DFT results

[r²SCAN+rVV10] Li6CaCl8 (No. 225): heat of formation = -2.23 eV atom⁻¹